ordered HfNCl0.75Br0.25, nanosheet
functional: PBEsol
remark: doubtful
ionization potential: 6.2 eV

ordered In0.5Ga0.5Se, nanosheet, uniaxially strained in-plane by +1.6%, normal to a shortest lattice vector, remaining dimensions unchanged
functional: PBE
remark: doubtful
ionization potential: 5.8 eV

Ga6Te3Se2S, nanosheet, biaxial strain ε_∥ = +2%
functional: LDA
remark: doubtful
ionization potential: 5.7 eV

SnS2, nanosheet, biaxial strain ε_∥ = +1%
functional: HSEsol
ionization potential: 7.4 eV

ordered InSe0.5S0.5, nanosheet, biaxial strain ε_∥ = -1.2%
functional: LDA
remark: doubtful
ionization potential: 6.4 eV

SnPtSe4, nanosheet, biaxial strain ε_∥ = +2%
functional: revPBE
ionization potential: 5.5 eV

Cr4S3OBr4, nanosheet, biaxial strain ε_∥ = +0.5%
functional: PBEsol
remark: doubtful
ionization potential: 5.6 eV

ScGe2SbS5, nanosheet, biaxial strain ε_∥ = +0.5%
functional: HSE06
remark: doubtful
ionization potential: 6.7 eV

ordered TiS1.5Se0.5, nanosheet, using the Hf2S3Se cell parameters
functional: r²SCAN+SOC
remark: doubtful: the cells may differ in a second way, such as a distortion that only some of them made, so their differences needn't come from the stated change
ionization potential: 6.3 eV

BiSbSeTe2, sheet
functional: WC
remark: doubtful
ionization potential: 5.2 eV

Al2TeSe, sheet, +2% biaxial strain in its plane
functional: PBE
remark: doubtful
ionization potential: 5.5 eV

MgZnPI, nanosheet, in-plane uniaxial ε = +3%, ⊥ shortest lattice translation
functional: LDA
remark: doubtful
ionization potential: 3.3 eV

HfSSe, nanosheet
functional: HSEsol
remark: doubtful
ionization potential: 6.1 eV

ordered MoSe0.5S1.5, nanosheet, +1.6% uniaxial strain along the shortest lattice vector
functional: PBEsol
ionization potential: 5.8 eV

MoO2, sheet
functional: r²SCAN+SOC
ionization potential: 6.9 eV

ordered MoS0.5Se1.5, nanosheet
functional: LAK
remark: doubtful
ionization potential: 5.4 eV

ZrS2, sheet, +0.75% biaxial strain in its plane
functional: r2SCAN
ionization potential: 6.9 eV

ordered W0.5Mo0.5S2, nanosheet, ε_xx = +1.5%, other strain components zero, x ∥ shortest lattice vector
functional: HSE06
ionization potential: 6.3 eV

WTe2, sheet
functional: r2SCAN
ionization potential: 4.9 eV

SnSSe, nanosheet
functional: HSE03
remark: doubtful
ionization potential: 6.7 eV

ordered Al0.5In0.25Ga0.25Te0.25Se0.75, nanosheet, biaxial strain ε_∥ = -1%
functional: PBE
remark: doubtful
ionization potential: 5.7 eV

ScSbSeTe2, nanosheet
functional: PBEsol
remark: doubtful
ionization potential: 5.7 eV

AlI3, sheet
functional: LDA
ionization potential: 6.2 eV

ordered WTe1.5S0.5, nanosheet
functional: r2SCAN
remark: doubtful
ionization potential: 5.2 eV

Sb2S3, sheet
functional: PBE
ionization potential: 5.5 eV

InGaTe2, sheet
functional: HSE06@PBE
remark: doubtful
ionization potential: 5.6 eV

PtTe2, sheet
functional: HSE06
ionization potential: 5.1 eV

BiSbTe3, nanosheet, biaxial strain ε_∥ = +0.75%
functional: PBEsol
ionization potential: 5.2 eV

NaSbBr4, nanosheet, using the AgSbBr4 cell parameters
functional: AM05
ionization potential: 6.6 eV

GeBiSbS4, nanosheet, biaxial strain ε_∥ = +1%
functional: PBEsol
remark: doubtful
ionization potential: 5.8 eV

Ga6TeSe2S3, nanosheet, +1.6% uniaxial strain along the shortest lattice vector
functional: LDA
remark: doubtful
ionization potential: 6.2 eV

GeSb2Te4, nanosheet
functional: LDA
ionization potential: 5.0 eV